Calculated properties

G0W0@ωB97X-D3(BJ)//ωB97X-D3(BJ) predicts that gaseous MoCl5(NMe3) (name: pentachloro(trimethylamine)molybdenum) (remark: not checked against measurements) has a binding energy of occupied level 19, counted from the highest, with levels of like energy grouped of 16.9 eV, a binding energy of occupied level 20, counted from the highest, with levels of like energy grouped of 17.5 eV, a binding energy of occupied level 21, counted from the highest, with levels of like energy grouped of 20.9 eV, a binding energy of occupied level 22, counted from the highest, with levels of like energy grouped of 23.7 eV, a binding energy of occupied level 23, counted from the highest, with levels of like energy grouped of 24.1 eV and a binding energy of occupied level 24, counted from the highest, with levels of like energy grouped of 24.6 eV.

G0W0@ωB97X-D3(BJ)//ωB97X-D3(BJ) gives gaseous C6F12O (name: perfluoro(2-methyl-3-pentanone)) (remark: not checked against measurements) a binding energy of occupied level 19, counted from the highest, with levels of like energy grouped of 24.4 eV, a binding energy of occupied level 20, counted from the highest, with levels of like energy grouped of 24.9 eV, a binding energy of occupied level 21, counted from the highest, with levels of like energy grouped of 26.6 eV, a binding energy of occupied level 22, counted from the highest, with levels of like energy grouped of 27.6 eV, a binding energy of occupied level 23, counted from the highest, with levels of like energy grouped of 34.8 eV and a binding energy of occupied level 24, counted from the highest, with levels of like energy grouped of 39.2 eV.

G0W0@ωB97X-D3(BJ)//ωB97X-D3(BJ) predicts that gaseous WCl5(NMe3) (name: pentachloro(trimethylamine)tungsten) (remark: not checked against measurements) has a binding energy of occupied level 19, counted from the highest, with levels of like energy grouped of 15.1 eV, a binding energy of occupied level 20, counted from the highest, with levels of like energy grouped of 17.0 eV, a binding energy of occupied level 21, counted from the highest, with levels of like energy grouped of 17.7 eV, a binding energy of occupied level 22, counted from the highest, with levels of like energy grouped of 21.0 eV, a binding energy of occupied level 23, counted from the highest, with levels of like energy grouped of 23.8 eV and a binding energy of occupied level 24, counted from the highest, with levels of like energy grouped of 24.2 eV.

G0W0@ωB97X-D3(BJ)//ωB97X-D3(BJ) predicts that gaseous HfCl3(NC4H8) (name: trichloro(pyrrolidino)hafnium) (remark: not checked against measurements) has a binding energy of occupied level 19, counted from the highest, with levels of like energy grouped of 24.4 eV and a binding energy of occupied level 20, counted from the highest, with levels of like energy grouped of 28.4 eV.

G0W0@ωB97X-D3(BJ)//ωB97X-D3(BJ) predicts that gaseous GaCl(OiPr) (name: chloro(isopropoxo)gallium) (remark: not checked against measurements) has a binding energy of occupied level 19, counted from the highest, with levels of like energy grouped of 22.8 eV, a binding energy of occupied level 20, counted from the highest, with levels of like energy grouped of 24.5 eV, a binding energy of occupied level 21, counted from the highest, with levels of like energy grouped of 24.5 eV, a binding energy of occupied level 22, counted from the highest, with levels of like energy grouped of 24.7 eV, a binding energy of occupied level 23, counted from the highest, with levels of like energy grouped of 26.9 eV and a binding energy of occupied level 24, counted from the highest, with levels of like energy grouped of 26.9 eV.

G0W0@ωB97X-D3(BJ)//ωB97X-D3(BJ) predicts that gaseous NbF5(py) (name: pentafluoro(pyridine)niobium) (remark: not checked against measurements) has a binding energy of occupied level 19, counted from the highest, with levels of like energy grouped of 25.4 eV, a binding energy of occupied level 20, counted from the highest, with levels of like energy grouped of 26.3 eV, a binding energy of occupied level 21, counted from the highest, with levels of like energy grouped of 30.4 eV, a binding energy of occupied level 22, counted from the highest, with levels of like energy grouped of 35.0 eV and a binding energy of occupied level 23, counted from the highest, with levels of like energy grouped of 35.9 eV.

G0W0@ωB97X-D3(BJ)//ωB97X-D3(BJ) gives gaseous MoCl5(OSiMe3) (name: pentachloro(trimethylsiloxo)molybdenum) (remark: not checked against measurements) a binding energy of occupied level 19, counted from the highest, with levels of like energy grouped of 24.4 eV, a binding energy of occupied level 20, counted from the highest, with levels of like energy grouped of 25.1 eV and a binding energy of occupied level 21, counted from the highest, with levels of like energy grouped of 30.7 eV.

G0W0@ωB97X-D3(BJ)//ωB97X-D3(BJ) gives gaseous EtCp (name: ethylcyclopentadienyl radical) (remark: not checked against measurements) a binding energy of occupied level 19, counted from the highest, with levels of like energy grouped of 24.8 eV and a binding energy of occupied level 20, counted from the highest, with levels of like energy grouped of 26.7 eV.

G0W0@ωB97X-D3(BJ)//ωB97X-D3(BJ) gives gaseous Ge(hmds) (name: (bis(trimethylsilyl)amido)germanium) (remark: not checked against measurements) a binding energy of occupied level 19, counted from the highest, with levels of like energy grouped of 22.6 eV, a binding energy of occupied level 20, counted from the highest, with levels of like energy grouped of 22.9 eV and a binding energy of occupied level 21, counted from the highest, with levels of like energy grouped of 24.9 eV.

G0W0@ωB97X-D3(BJ)//ωB97X-D3(BJ) predicts that gaseous SiCpCl2 (name: dichloro(cyclopentadienyl)silicon) (remark: not checked against measurements) has a binding energy of occupied level 19, counted from the highest, with levels of like energy grouped of 18.2 eV, a binding energy of occupied level 20, counted from the highest, with levels of like energy grouped of 18.6 eV, a binding energy of occupied level 21, counted from the highest, with levels of like energy grouped of 22.7 eV, a binding energy of occupied level 22, counted from the highest, with levels of like energy grouped of 22.9 eV, a binding energy of occupied level 23, counted from the highest, with levels of like energy grouped of 25.1 eV and a binding energy of occupied level 24, counted from the highest, with levels of like energy grouped of 25.8 eV.

G0W0@ωB97X-D3(BJ)//ωB97X-D3(BJ) gives gaseous W(CO)4(thf) (name: tetracarbonyl(tetrahydrofuran)tungsten) (remark: not checked against measurements) a binding energy of occupied level 19, counted from the highest, with levels of like energy grouped of 18.0 eV, a binding energy of occupied level 20, counted from the highest, with levels of like energy grouped of 18.5 eV, a binding energy of occupied level 21, counted from the highest, with levels of like energy grouped of 18.5 eV, a binding energy of occupied level 22, counted from the highest, with levels of like energy grouped of 21.2 eV, a binding energy of occupied level 23, counted from the highest, with levels of like energy grouped of 21.3 eV and a binding energy of occupied level 24, counted from the highest, with levels of like energy grouped of 25.3 eV.

G0W0@ωB97X-D3(BJ)//ωB97X-D3(BJ) gives gaseous Ru(PF3)5 (name: pentakis(trifluorophosphine)ruthenium) (remark: not checked against measurements) a binding energy of occupied level 19, counted from the highest, with levels of like energy grouped of 23.1 eV, a binding energy of occupied level 20, counted from the highest, with levels of like energy grouped of 23.2 eV, a binding energy of occupied level 21, counted from the highest, with levels of like energy grouped of 38.6 eV and a binding energy of occupied level 22, counted from the highest, with levels of like energy grouped of 40.1 eV.

G0W0@ωB97X-D3(BJ)//ωB97X-D3(BJ) gives gaseous MoCp2(OH)2 (name: bis(cyclopentadienyl)dihydroxomolybdenum) (remark: not checked against measurements) a binding energy of occupied level 19, counted from the highest, with levels of like energy grouped of 22.8 eV, a binding energy of occupied level 20, counted from the highest, with levels of like energy grouped of 27.1 eV, a binding energy of occupied level 21, counted from the highest, with levels of like energy grouped of 27.5 eV and a binding energy of occupied level 22, counted from the highest, with levels of like energy grouped of 27.8 eV.

G0W0@ωB97X-D3(BJ)//ωB97X-D3(BJ) gives gaseous NbCl5(NHMe2) (name: pentachloro(dimethylamine)niobium) (remark: not checked against measurements) a binding energy of occupied level 19, counted from the highest, with levels of like energy grouped of 25.1 eV and a binding energy of occupied level 20, counted from the highest, with levels of like energy grouped of 29.7 eV.